First-principles data

| compound | symmetry | system | functional | remark | ΔEf [eV per atom] | experiment |
|---|---|---|---|---|---|---|
| Cd3PtAu2 | P4/mmm | - | LDA | doubtful: it includes the strain energy of another functional's geometry | -0.24 | - |
| LaNiAl | P-6m2 | - | RPA@r2SCAN | - | -0.37 | - |
| Mo3RuIrPt | Amm2 | - | revTPSS | doubtful: it includes the strain energy of another functional's geometry | -0.12 | - |
| Nb4PbGaC2 | P-6m2 | - | r²SCAN | - | -0.50 | - |
| MgSn | Pm-3m | - | MACE-MPA-0 (machine-learned potential) | - | -0.09 | - |
| Cs2NiH5 | P4/mmm | - | HSE06 | - | -0.17 | - |
| AgLi2LaBi2 | P-3m1 | - | PBEsol | - | -0.61 | - |
| ScRh2NiB | P4/mmm | - | RPA@r2SCAN | doubtful: it includes the strain energy of another functional's geometry | -0.69 | - |
| cubic Laves phase PuPt2 | - | - | rMS-RPBEl | - | -0.97 | formation enthalpy -190 kJ/mol (298 K, Knudsen effusion mass spectrometry) |
| CuPt3Au3In3 | P3m1 | - | PBEsol | - | -0.19 | - |
| Hf4CrN5 | R-3m | - | BEEF-vdW | - | -1.42 | - |
| Al6PAs5 | R3 | - | WC | doubtful: it includes the strain energy of another functional's geometry | -0.50 | - |
| CaSiS3 | Pm-3m | - | WC | - | -0.86 | - |
| Sr2NiTeO6 | I4/m | - | PBEsol | not the ground state | -1.95 | - |
| In3Al2N3Sb2 | Imm2 | - | PBEsol | - | -0.04 | - |
| CoPt3GeSi3 | Pm | - | r²SCAN | - | -0.58 | - |
| NaTaO2 | P63/mmc | - | PBEsol | - | -2.32 | - |
| Ba2BiSb3O8 | Cm | - | r2SCAN+D3(BJ) | - | -2.02 | - |
| Li2MgI4 | Cmmm | - | PET-MAD-S 1.6+D3(BJ) (machine-learned potential) | - | -1.55 | - |
| Zr2SnSSe5 | Cm | - | r²SCAN | doubtful: it includes the strain energy of another functional's geometry | -1.17 | - |
| Cu2Sn | P63/mmc | - | HSE06 | doubtful: it includes the strain energy of another functional's geometry | 0.10 | - |
| C2H6Cd | P21/c | - | MACE-MPA-0 (machine-learned potential) | doubtful: it includes the strain energy of another functional's geometry | -0.09 | - |
| CaCu | Pm-3m | - | RPA@r2SCAN | - | 0.01 | - |
| In2Al4As5P | P3m1 | - | PET-MAD-S 1.6 (machine-learned potential) | - | -0.52 | - |
| Ag2BiAlSe4 | C2/m | - | PET-OMat-S (machine-learned potential) | - | -0.34 | - |
| Pt2TiTeSe5 | Cm | - | HSE06 | doubtful: it includes the strain energy of another functional's geometry | -0.63 | - |
| Nb2WReSe8 | Pmm2 | - | N12 | doubtful: it includes the strain energy of another functional's geometry | -0.63 | - |
| Ge4STe3 | R3m | - | OFR2 | - | -0.08 | - |
| Sc4SeS4 | C2/m | - | WC | doubtful: it includes the strain energy of another functional's geometry | -2.05 | - |
| Al8As3Sb5 | R3m | 25% unlike-species pairs, R3m ordering | r²SCAN | - | -0.36 | - |
| CaYB2Se6 | R-3 | - | PBEsol | - | -0.73 | - |
| Ga4B2As5Sb | P3m1 | - | SevenNet-0 (machine-learned potential) | - | -0.03 | - |